DFT results

r²SCAN-D4/SMD//B3LYP-D4 gives the aqueous cleavage of the Sn-O bond of Sn(CH3)(OH)2-OSn(OH)2CH3 (a cluster model of a tin-oxo resist) by H2O2 (keeping its O-O bond) (explicit solvation by 3 further H2O, 1 mol dm⁻³ etchant, mechanism in which the metal first coordinates the new ligand) (remark: this method missed its lab check; includes the metal's uptake of water; the metal may hold too few waters; forms with a further bridge, which can be much lower, were left out) a G_rel of the product complex (25 °C, reference: infinitely separated reactants) of -17.8 kJ/mol.

ωB97M-V/C-PCM//B3LYP-D4 predicts that NH4⁺-assisted In–O cleavage by aqueous HF2⁻ in the In(OH)2(H2O)-OIn(OH)2(H2O) model of In2O3 (1 M pre-complexed etchant, +3 explicit H2O, new metal-ligand bond forms first) (remark: this method missed its lab check; includes the metal's uptake of water; the metal may hold too few waters; forms with a further bridge, which can be much lower, were left out) has a G_rel of the product complex (25 °C, reference: infinitely separated reactants) of -91.0 kJ/mol.

ωB97M-V/C-PCM//B3LYP-D4 predicts that the aqueous WO2(OH)-OWO2OH + H2SO4 reaction (W–O cleavage, WO3 cluster model) (1 M pre-complexed etchant, +3 explicit H2O, new metal-ligand bond forms first) (remark: this method missed its lab check; includes the metal's uptake of water; the metal may hold too few waters; forms with a further bridge, which can be much lower, were left out) has a G_rel of the product complex (25 °C, reference: infinitely separated reactants) of -49.9 kJ/mol.

LC-ωPBE-D3(BJ)/SMD//B3LYP-D4 gives W–O scission by 2 HF(aq) in the WO2(OH)-OWO2OH cluster representing WO3 (1 M pre-complexed etchant, +3 explicit H2O, new metal-ligand bond forms first) (remark: this method missed its lab check; includes the metal's uptake of water; the metal may hold too few waters; forms with a further bridge, which can be much lower, were left out) a G_rel of the product complex (25 °C, reference: infinitely separated reactants) of -49.5 kJ/mol.

PBE0-D3(BJ)/SMD//B3LYP-D4 gives the breaking of the Mo-O bond in a cluster model of MoO3, MoO2(OH)-OMoO2OH, on reaction with HF2⁻ in the aqueous phase (explicit solvation by 6 further H2O, 1 mol dm⁻³ etchant, mechanism in which the metal first coordinates the new ligand) (remark: this method missed its lab check; includes the metal's uptake of water; the metal may hold too few waters; forms with a further bridge, which can be much lower, were left out) a G_rel of the product complex (25 °C, reference: infinitely separated reactants) of -34.1 kJ/mol.

r²SCAN-D4/SMD//B3LYP-D4 predicts that the splitting of SnF3-OSn(OH)3 (SnO2 model cluster) at the Sn–O bond by H2O2 (its O–O bond remaining unbroken) under aqueous conditions (explicit solvation by 3 further H2O, 1 mol dm⁻³ etchant, mechanism in which the metal first coordinates the new ligand) (remark: this method missed its lab check; includes the metal's uptake of water; the metal may hold too few waters; forms with a further bridge, which can be much lower, were left out) has a G_rel of the product complex (25 °C, reference: infinitely separated reactants) of -140.5 kJ/mol.

ωB97M-V/C-PCM//B3LYP-D4 gives the aqueous cleavage of the Ge-O bond of Ge(OH)3-OSiH3 (a cluster model of SiGe's oxide) by HF (4 further explicit waters, etchant at 1 mol/L, associative path) (remark: this method missed its lab check) a G_rel of the product complex (25 °C, reference: infinitely separated reactants) of 21.7 kJ/mol.

r²SCAN-D4/SMD//B3LYP-D4 gives aqueous-phase scission of the Si-N linkage of the cluster Si(NHSiH3)(NH2)2-NH2 (model for Si3N4) by HO2⁻, keeping the anion's O-O bond unbroken (plus 3 explicit H2O, etchant conc. 1 M, proceeding associatively) (remark: this method missed its lab check) a G_rel of the product complex (25 °C, reference: infinitely separated reactants) of -29.2 kJ/mol.

ωB97M-V/SMD//B3LYP-D4 gives hydrolysis of Si(OH)3–GeH3 (a cluster mimicking SiGe) at the Si–Ge bond promoted by NH3(aq) (plus 3 explicit H2O, etchant conc. 1 M, proceeding associatively) (remark: this method missed its lab check) a G_rel of the product complex (25 °C, reference: infinitely separated reactants) of -70.8 kJ/mol.

r²SCAN-D4/SMD//B3LYP-D4 predicts that the aqueous In(OH)2(H2O)-PH2 + HF reaction (In–P cleavage, InP cluster model) (explicit solvation by 3 further H2O, 1 mol dm⁻³ etchant, mechanism in which the metal first coordinates the new ligand) (remark: this method missed its lab check; includes the metal's uptake of water; the metal may hold too few waters) has a G_rel of the product complex (25 °C, reference: infinitely separated reactants) of -4.9 kJ/mol.

LC-ωPBE-D3(BJ)/SMD//B3LYP-D4 gives aqueous-phase scission of the germanium–oxygen bond in Ge(OGeH3)2(OH)-OGeH3 (a molecular model for GeO2) by the F⁻ ion (plus 3 explicit H2O, etchant conc. 1 M, proceeding associatively) (remark: this method missed its lab check) a G_rel of the product complex (25 °C, reference: infinitely separated reactants) of 30.7 kJ/mol.

PBE0-D3(BJ)/SMD//B3LYP-D4 predicts that the Sn-O bond-breaking reaction in wet etching of Sn silicate by aqueous HF (cluster model SnF3-OSi(OH)3) (explicit solvation by 3 further H2O, 1 mol dm⁻³ etchant, mechanism in which the metal first coordinates the new ligand) (remark: this method missed its lab check; includes the metal's uptake of water; the metal may hold too few waters; forms with a further bridge, which can be much lower, were left out) has a G_rel of the product complex (25 °C, reference: infinitely separated reactants) of -115.3 kJ/mol.